compound, case, theory, remark, result
Si dangling bond (backed by three O) with added F near the interface of SiO2 on Si(001) (model 3), 3.6 Å into the a-SiO2 from interface 2, HISS, "one site in one model; the site was built around H, so may be tight; a lower structure may be missing; not checked against measurements", "passivation energy E_pass vs. molecular F2 (E_F = E_v + E_g/2 of Si, exothermic if negative) -6.44 eV; defect passivation energy with HF as the reactant and 1/2 H2 as the byproduct (Fermi energy at the center of the silicon bandgap, negative if exothermic) -3.40 eV"
[Co(H2PO4)2(H2O)4] in water, "octahedral, quartet, ligand bound by 2 phosphoryl O, protonated at phosphoryl O ×4; ligand, in any protonation state: phosphate", ωB97M-V/SMD//B3LYP-D4 with no outer waters, -, lowest Wiberg bond order from Co to the ligand's phosphoryl O 0.17; highest Wiberg bond order from Co to the ligand's phosphoryl O 0.18; minimum Co–water Wiberg bond order 0.15; largest Co–water Wiberg bond order 0.16
a free-standing (010) film of 8 cation layers cut from polar orthorhombic (Pca21) HfO2, "polar axis c, in-plane lattice relaxed, with areas as cut, bare", r2SCAN+rVV10, not checked against measurements, ⟨d_M–O⟩ for surface μ_2-O 1.98 angstrom; average net atomic charge (Bader) of surface oxygen with 2 cation neighbors -1.23 e; ⟨d_M–O⟩ for surface μ_4-O 2.21 angstrom; average net atomic charge (Bader) of surface oxygen with 4 cation neighbors -1.37 e
Ti-terminated C49 TiSi2(010) / 8 F atoms per nm² / Si2-terminated C49 TiSi2(010) junction, "layers listed bottom to top, close-packed directions aligned", r2SCAN + Landauer transport, this method missed its lab check on sharp joins of pure metals; an idealized interface, "specific resistance 16.0 fΩ m²; ⟨R⟩, average electron reflection probability 77.4 %; Landauer conductance per unit area 0.04847 ×10¹⁵ S/m²"
a single Al adatom on Mo(100), -, r2SCAN+rVV10, this method missed its lab check on metal adatoms; the slab's magnetism may be an artefact, "adatom adsorption energy, E_ads = E(slab+atom) − E(slab) − E(atom) -5.015 eV"
a-InGaZnO4 (cooling rate 3 K/ps), "O atom (bonded to 1 In, 1 Ga and 1 Zn; 3.46 Å from the defect) at interstitial H (charge -1; as H on metal; nearest metals Zn at 1.6 Å, Zn at 1.7 Å, Ga at 2.7 Å, In at 2.9 Å and In at 3.3 Å)", DFT-r2SCAN, such values missed their lab check; a learned potential made the glass; usually not the lowest form at this charge, ¹⁷O quadrupole coupling constant (C_Q) 5.45 MHz; electric field gradient asymmetry parameter 0.28
an O vacancy with added S near the interface of amorphous Al2O3 on amorphous InGaZnO4, 0.7 Å into the amorphous InGaZnO4 from interface 2, DFT-HSE06, one site in one model; this method missed its lab check, "a_iso (33S, atom with the most spin, q = +3) 26.7 MHz"
gas-phase dissociation VCl3(NMe2)⁻ → VCl3 + NMe2⁻, -, ωB97M-V//ωB97X-D3(BJ), not checked against measurements, dissociation energy D_0 5.19 eV
gas-phase ion-pair formation e⁻ + GaMe3(CO) → GaMe2(CO)⁺ + CH3⁻ + e⁻, -, CCSD(T)//ωB97X-D3(BJ), not checked against measurements, thermodynamic threshold energy at 0 K 8.91 eV
"NH2/NH-terminated β-Si3N4(0001) (6.0 NH2 nm⁻², 6.0 NH nm⁻²)", "reaction N-H* + MoCl5 → N-MoCl4* + HCl (first ligand exchange), 1.50 nm² supercell", r2SCAN+rVV10, this method missed its lab check on barriers; a lower path may exist; includes a rearrangement after desorption, "overall barrier height, largest energy difference between any state and a later, higher one, counting desorption 0.42 eV"
Si(100)-(2×1) with one Si–NH2 and one Si–H per dimer and all Si–NH2 sites along the same edge of the row, "reaction N-H* + SiMe3(NMe2) → N-SiMe3* + HNMe2 (SiMe3(NMe2) = (dimethylamino)trimethylsilane), 1.18 nm² slab cell, gas phase at 10 Pa", transition-state theory on r2SCAN+rVV10, this method missed its lab check on sticking probabilities, "Arrhenius parameter E_a for the rate constant from the adsorbed state at 250 °C 1.24 eV; log10 of the frequency factor for reaction of the adsorbed molecule in s⁻¹ at 250 °C 10.6; common logarithm of the forward reaction rate coefficient (per second, from the adsorbed state) at 250 °C -1.4; common logarithm of the rate coefficient for the reverse process (per second) at 250 °C -2.9; log10 of the reaction probability at 250 °C -14.4"
bare Ru(0001), "C atom (in C11H13Hf; bonded to H, 2 C and Hf; one of 8 alike) of reacted HfCp2Me2 (split into C11H13Hf (on Ru) and CH3 (on Ru)), coverage 0.99 per nm²", r2SCAN+rVV10, other products may be lower, "d_C-H 1.08 angstrom; d_min(C–C) 1.40 angstrom; C-C bond length (max) 1.42 angstrom; d_C-Hf 2.56 angstrom; height along the surface normal, measured from the adsorbate-free slab's topmost heavy atom 4.1 angstrom"
"heavily carbon-doped InP (F-43m, 1.2×10²¹ dopant atoms/cm³ on 6.25% of the phosphorus sites)", "regular array of uncharged dopant atoms, r2SCAN+rVV10-optimized cell of the undoped host, spin-orbit effects omitted", LAK on r2SCAN geometries, not checked against measurements, "change in VBM energy due to doping, with the host atom cores as reference 0.091 eV; fraction of spectral weight preserved at the valence band edge 98 %; C character of the VBM 5.7 %; E_C(doped) − E_C(undoped) with the host cores aligned -0.141 eV; CBM spectral weight 94 %; carbon character of the conduction band edge 4.5 %"
half-Heusler MgNiSb, DFT-r2SCAN optimised crystal structure, r2SCAN + Boltzmann transport with a constant mean free path, this method missed its lab check, 1/(e·abs(mean R_H)) at 295 K 2.86 ×10²² cm⁻³; μ_H/λ at 295 K (mean free path λ in nm) 2.08 cm²/(V s)
baddeleyite (ZrO2), interstitial Ti, DFT-r2SCAN, -, QTAIM charge of the Ti atom with the defect in the +4 charge state 2.20 e; QTAIM charge of the Ti atom with the defect in the +3 charge state 1.96 e; QTAIM charge of the Ti atom with the defect in the +2 charge state 1.71 e; QTAIM charge of the Ti atom with the defect in the +1 charge state 1.46 e; QTAIM charge of the Ti atom with the defect in the -1 charge state 1.24 e; QTAIM charge of the Ti atom with the defect in the -2 charge state 1.19 e
polar orthorhombic (Pca21) ZrO2 with Al on 3.12% of the cation sites and F on 1.56% of the anion sites, "zero external stress, one Zr31AlO63F SQS supercell, one domain, index 1 for the long axis and 3 for the polar axis, pointing along P relative to fluorite", r2SCAN+rVV10, -, e33 (clamped-ion) 0.62 C/m²; internal-strain term of e33 -2.27 C/m²; elastic constant C33 without internal-strain relaxation 424 GPa
amorphous InZnO_x (In/Zn = 5/1), "Zn atom (bonded to 4 O; 2.50 Å from the defect) at interstitial H (charge +1; as a hydroxyl; nearest metals In at 2.4 Å, Zn at 2.5 Å, In at 2.6 Å, Zn at 2.9 Å and In at 3.2 Å)", DFT-r2SCAN, "not checked against measurements; a learned potential made the glass; without the cell's charged background, about 0.2 eV higher per unit of positive charge; with the core hole its sign may differ", initial-state chemical shift of the Zn 1s binding energy from its mean in the defect-free film 0.08 eV; change in the atom's initial-state Zn 1s binding energy on introducing the defect 0.22 eV
alpha-quartz SiO2, "substitutional Sn impurity at the Si site paired with interstitial F, charge 0, spin 1/2, about C1 symmetry, nucleus: Si with 4 O at 1.60 to 1.62 Å, 3.98 Å from the atom with the most spin", r2SCAN on HSE06 geometries, "HSE06, which gave the structure, may spread the hole too far", Voronoi atomic spin population ρ 0.000 electrons
otherwise hydrogen-covered (000-1) face of 4H-SiC with bilayer steps, "reaction PH3(g) → PH2* + H* (dissociative adsorption; PH2 goes to the Si atom and H to the C atom) at an atom of a step's edge and the lower terrace's nearest (bare Si and bare C), 2.62 nm² supercell", rev-vdW-DF2//r2SCAN+rVV10, r2SCAN+rVV10 missed its lab check on barriers, forward reaction barrier from the adsorbed state 0.20 eV; ΔE_TS with reactants at infinite separation as reference -1.14 eV; backward reaction barrier 2.42 eV
non-crystalline In–Ga–Zn oxide with [In]:[Ga]:[Zn] = 1:1:2, "Zn atom (bonded to 4 O; 3.02 Å from the defect) at an O vacancy (charge 0; the missing O was bonded to 2 In and 2 Zn; nearest metals Zn at 1.7 Å, In at 2.2 Å, In at 2.6 Å, Zn at 3.0 Å and Ga at 3.1 Å)", DFT-r2SCAN, such values missed their lab check; a learned potential made the glass, C_Q(⁶⁷Zn) 24.1 MHz; electric field gradient asymmetry parameter 0.26
reaction SiICH2CHCH2* → CH2CHCH2* + SiI* on Si-terminated MnP-type RhSi(011) (axes b < a < c), -, RPBE//rev-vdW-DF2, not checked against measurements, reaction energy at infinite separation of the adsorbed species -0.07 eV
reaction Hf(cyclo[CCHCHCHCH])* → Hf* + cyclo[CCHCHCHCH]* on Si-terminated HfSi(210) (axes b < c < a), -, rev-vdW-DF2, -, "d_TS(Hf-C), breaking bond 3.43 angstrom; ν_imag of the transition state (magnitude, slab frozen) 65 cm^-1; Q_ads^TS (Bader, net) -0.75 e; E_ZPE(TS) − E_ZPE(IS) -0.04 eV"
a free-standing (110) film of 12 cation layers cut from zinc blende (F-43m) AlN, "indexed on a 4.4 × 4.4 × 4.4 Å cell, bare", r2SCAN+rVV10, not checked against measurements, ⟨d_M–N⟩ for surface μ_3-N 1.81 angstrom; average net atomic charge (Bader) of surface nitrogen with 3 cation neighbors -2.34 e
β-ZrF4 (100) facet, "reaction Zr* + 4 F* + 3 HCl(g) → Zr vacancy + ZrFCl3(g) + 3 HF(g) at a top Zr atom (originally bonded to 6 F), 1.54 nm² supercell", ωB97M-V//r2SCAN+rVV10, r2SCAN+rVV10 missed its lab check on which materials etch, "overall reaction energy, normalised to the number of atoms removed 4.15 eV"